DFT results

compound  case  method  remark  initial-state O 1s core-level shift (CLS) from the mean O binding energy in the defect-free film [eV]  defect-induced initial-state shift in the O 1s binding energy of the same atom [eV]
amorphous In-Ga-Zn oxide (In:Ga:Zn = 3:1:2)  O atom (bonded to 1 In, 1 Ga and 2 Zn; 3.16 Å from the defect) at an O vacancy holding one H (charge -1; as H on metal; the missing O was bonded to 2 In, 1 Ga and 1 Zn; nearest metals Ga at 1.9 Å, Zn at 1.9 Å, In at 2.1 Å, In at 2.3 Å and In at 3.7 Å)  r2SCAN meta-GGA  not checked against measurements; a learned potential made the glass; metals trap two of the electrons, and in HSE06 such forms are almost never as stable as charge +1; without the cell's charged background, about 0.2 eV higher per unit of positive charge; with the core hole its sign may differ  -0.34  0.03
amorphous In-Ga-Zn oxide (In:Ga:Zn = 1:2:1)  O atom (bonded to 3 In and 1 Ga; 2.46 Å from the defect) at an O vacancy (charge 0; the missing O was bonded to 1 In, 2 Ga and 1 Zn; nearest metals Ga at 1.6 Å, In at 1.7 Å, Ga at 2.5 Å, Zn at 2.6 Å and In at 3.8 Å)  r2SCAN meta-GGA  not checked against measurements; a learned potential made the glass; with the core hole its sign may differ  0.90  0.14
amorphous In-Ga-O with In:Ga = 2:1  O atom (bonded to 1 In and 2 Ga; to 1 In and 3 Ga without the defect; 3.92 Å from the defect) at an O vacancy holding one H (charge -1; as H on metal; the missing O was bonded to 2 In and 1 Ga; nearest metals In at 1.4 Å, In at 1.9 Å, Ga at 2.2 Å, In at 3.4 Å and In at 3.4 Å)  r2SCAN meta-GGA  not checked against measurements; a learned potential made the glass; metals trap two of the electrons, and in HSE06 such forms are almost never as stable as charge +1; without the cell's charged background, about 0.2 eV higher per unit of positive charge; with the core hole its sign may differ  0.09  0.22
amorphous indium gallium zinc oxide with an atomic ratio of In:Ga:Zn = 2:1:1  O atom (bonded to 2 In, 1 Ga and 1 Zn; 2.60 Å from the defect) at interstitial H (charge -1; as a hydroxyl; nearest metals In at 2.7 Å, In at 2.8 Å, In at 2.9 Å, Ga at 2.9 Å and Ga at 2.9 Å)  r2SCAN meta-GGA  not checked against measurements; a learned potential made the glass; metals trap two of the electrons, and in HSE06 such forms are almost never as stable as charge +1; includes a lasting rearrangement of the glass; without the cell's charged background, about 0.2 eV higher per unit of positive charge; with the core hole its sign may differ  0.08  -0.27
low-density a-InGaZnO4 (ρ = 5.53 g/cm³)  O atom (of a hydroxyl; neighbours Zn at 1.96 Å (which has 5 O), Zn at 2.11 Å (5 O), In at 2.26 Å (5 O); H at 0.974 Å; 0.97 Å from the defect) at interstitial H (charge +1; as a hydroxyl; nearest metals Zn at 2.3 Å, Zn at 2.4 Å, In at 2.5 Å, Ga at 2.7 Å and Ga at 3.4 Å)  r2SCAN meta-GGA  not checked against measurements; a learned potential made the glass; without the cell's charged background, about 0.2 eV higher per unit of positive charge; with the core hole its sign may differ  0.89  1.29
amorphous indium gallium zinc oxide with an atomic ratio of In:Ga:Zn = 1:1:2  O atom (bonded to 1 In and 3 Zn; 3.71 Å from the defect) at an O vacancy holding one H (charge +1; as H on metal; the missing O was bonded to 1 In and 3 Zn; nearest metals Zn at 1.8 Å, In at 2.1 Å, Zn at 2.3 Å, Zn at 2.5 Å and Zn at 3.6 Å)  r2SCAN meta-GGA  not checked against measurements; a learned potential made the glass; without the cell's charged background, about 0.2 eV higher per unit of positive charge; with the core hole its sign may differ  0.28  0.25
amorphous In-Zn-O with In:Zn = 2:1  O atom (bonded to 3 In and 1 Zn; 2.79 Å from the defect) at interstitial H (charge -1; as H on metal; nearest metals In at 1.8 Å, In at 1.9 Å, Zn at 2.9 Å, In at 3.0 Å and Zn at 3.4 Å)  r2SCAN meta-GGA  not checked against measurements; a learned potential made the glass; usually not the lowest form at this charge; without the cell's charged background, about 0.2 eV higher per unit of positive charge; with the core hole its sign may differ  0.47  -0.25
amorphous indium gallium zinc oxide with an atomic ratio of In:Ga:Zn = 4:2:3  O atom (bonded to 2 In and 1 Zn; to 2 In and 2 Zn without the defect; 1.64 Å from the defect) at interstitial H (charge -1; as a hydroxyl; nearest metals In at 2.6 Å, In at 2.8 Å, Zn at 2.8 Å, In at 2.9 Å and Zn at 3.0 Å)  r2SCAN meta-GGA  not checked against measurements; a learned potential made the glass; it may ionize in a larger cell; metals trap two of the electrons, and in HSE06 such forms are almost never as stable as charge +1; without the cell's charged background, about 0.2 eV higher per unit of positive charge; with the core hole its sign may differ  -0.60  -0.96